Q: What does r2SCAN ΔSCF on r2SCAN+rVV10 geometries give for a Hf atom (bonded to 3 N and 5 C, and to Ge of the surface) of intact adsorbed HfCp(NMe2)3 on clean (100) surface of germanium with p(2×2) ordering of buckled dimers (θ = 0.78 nm⁻²) (remark: its lab check passed, but had no case like this; partly dissociated, with a bond stretched by over 18%; its calibration, in a metal, may not carry over; less sure, as electrons probably drifted into a level that the hole pulls down; less sure for a transition metal in a compound)?
A: The E_B(Hf 4f7/2) (adsorbate-free surface E_vac = 0, calibrated to one experimental line) is 21.27 eV.

Task: estimate the r2SCAN result for a Ga atom (with a share of the trapped electrons; neighbours O at 1.80, 1.85 and 1.86 Å; nearest metal In at 2.63 Å; 3.66 Å from the defect) at interstitial H (charge -1; as a hydroxyl; nearest metals In at 2.6 Å, In at 2.6 Å, In at 2.6 Å, Ga at 2.8 Å and In at 2.9 Å) in amorphous In-Ga-O with In:Ga = 2:1 (remark: such values missed their lab check; a learned potential made the glass; it may ionize in a larger cell; metals trap two of the electrons, and in HSE06 such forms are almost never as stable as charge +1).
Answer: quadrupole interaction constant C_Q of the ⁷¹Ga nucleus 33.0 MHz and asymmetry parameter η of the electric field gradient tensor 0.30

Task: estimate the r2SCAN with semicore states result for an O atom (bonded to 1 In, 1 Ga and 1 Zn at 1.82 to 2.07 Å) in amorphous In-Ga-Zn-O (In:Ga:Zn = 1:1:4) (quenched sample no. 5, free of defects) (remark: such values missed their lab check; a learned potential made the glass).
Answer: NQCC C_Q for ¹⁷O 4.90 MHz

Q: What does transition-state theory on HSE06-D3(BJ)//r2SCAN+rVV10 with a ωB97M-V cluster correction give for the etch step (*Ge)GeCl3 → *GeCl + GeCl2(g) (GeCl2 leaving; once the site has reacted with 2 HCl) on Si0.5Ge0.5(100)-2×1 with one Cl saturating the dangling bond of each dimer atom (the Ge whose bonds of 2.15 Å and 2.49 Å are severed, initially bonded to Cl (2.15, 2.15, 2.16 Å) and Ge (2.49 Å), simulation cell of 1.22 nm²) (remark: r2SCAN+rVV10 missed its lab check on barriers; includes the strain of a crowded layer; one random arrangement of the alloy)?
A: The log (base 10) of the elementary rate constant for barrier crossing, in 1/s, at a temperature of 25 °C is -4.1, the log (base 10) of the elementary rate constant for barrier crossing, in 1/s, at a temperature of 250 °C is 3.4 and the log (base 10) of the elementary rate constant for barrier crossing, in 1/s, at a temperature of 600 °C is 7.4.

Q: What does r2SCAN give for a substitutional Si dopant (Si_Hf) in Hf in P6_3/mmc (remark: not checked against measurements)?
A: The dissolution energy of Si, referenced to bulk Si is -0.59 eV.

Task: estimate the r2SCAN+rVV10 result for 3-atom Mg cluster on CH3-covered Si(111) with full coverage of one CH3 on each top-layer Si atom (most favorable lying-down configuration).
Answer: shortest intracluster Mg–Mg distance 3.23 Å, min. distance to a surface hydrogen atom 3.36 Å, net Bader charge of the cluster 0.12 e, cluster net spin magnetic moment from Hirshfeld analysis 0.0 μB and cluster–substrate binding energy excluding the relaxation of the detached cluster (positive = bound) 0.39 eV

Q: What does HSE06 ΔSCF on r2SCAN+rVV10 geometries give for a surface Hf atom (bonded to 6 O, and to F of the adsorbate; 1.3 Å below the adsorbate-free surface's top heavy atom; one of 2 alike) beside intact adsorbed BF3 on bare m-HfO2(-111) surface (θ = 0.76 nm⁻²) (remark: its lab check passed, but had no case like this; its calibration, in a metal, may not carry over; less sure for a transition metal in a compound)?
A: The E_B(Hf 4f7/2) (adsorbate-free surface E_vac = 0, calibrated to one experimental line) is 21.81 eV.

Task: estimate the harmonic transition-state theory on rev-vdW-DF2 result for the reaction TiCpCl3* + SiH3* → TiCpCl2* + SiH3Cl* on Si/Ti-terminated C54-TiSi2(131) (axes a < b < c) (remark: this method missed its lab check on barriers; a much lower path may exist).
Answer: lg(k_f/s⁻¹) at 200 °C, site-normalised, unit coverages -8.7, lg(k_f/s⁻¹) at 300 °C, site-normalised, unit coverages -5.0, lg(k_f/s⁻¹) at 400 °C, site-normalised, unit coverages -2.4 and log10(k_rev/s⁻¹) at 300 °C, per site at unit coverages -8.3

Task: estimate the rev-vdW-DF2 result for chd adsorbed on Ru(0001) precovered with 2.5 acac per nm² (1.59 nm² cell, acac: acetylacetonate, chd: 1,3-cyclohexadiene).
Answer: Bader net charge Q_ads -0.31 e, ΔΦ_ads -0.28 eV and highest harmonic vibrational frequency of the adsorbate 3126 1/cm

Task: estimate the HSE06 ΔSCF on r2SCAN+rVV10 geometries result for a surface Al atom (bonded to 4 O, and to O of the adsorbate; 1.6 Å below the adsorbate-free surface's top heavy atom) beside intact adsorbed EtOH on (0001) face of alpha-phase Al2O3, hydroxylated to 5.1 terminally bound and 5.1 bridge-bonded OH per nm² (θ = 0.73 nm⁻²) (remark: its calibration, in a metal, may not carry over; a bond of the surface opens).
Answer: E_B(Al 2p3/2) (adsorbate-free surface E_vac = 0, calibrated to one experimental line) 80.56 eV

Q: What does binary-encounter-Bethe (BEB) theory on G0W0 levels//ωB97X-D3(BJ) give for gaseous IrCp(C2H4) (name: (cyclopentadienyl)(ethylene)iridium) (remark: not checked against measurements)?
A: The electron-impact ionisation rate coefficient for Maxwellian electrons at kT = 2 eV is 2e-15 m³/s, the electron-impact ionisation rate coefficient for Maxwellian electrons at kT = 3 eV is 1.1e-14 m³/s, the electron-impact ionisation rate coefficient for Maxwellian electrons at kT = 5 eV is 5.2e-14 m³/s and the electron-impact ionisation rate coefficient for Maxwellian electrons at kT = 10 eV is 2.2e-13 m³/s.

Q: What does HSE06 ΔSCF give for an O atom (bonded to 1 H at 0.99 Å, 1 Al at 1.99 Å, 1 Zn at 2.07 Å and 1 In at 2.39 Å; bonded to the added H; 0.7 Å into the amorphous In3GaZn2O8 from the interface) at an In vacancy with added 2 H (charge +1; 1.5 Å into the amorphous In3GaZn2O8 from the interface) in a stack of amorphous In3GaZn2O8 with an amorphous Al2O3 overlayer (remark: atoms' shifts narrowly missed their lab check; one small model of the interface; includes a wider rearrangement of the stack)?
A: The E_B(O 1s, with defect) − E_B(O 1s, same atom without defect) is 1.80 eV.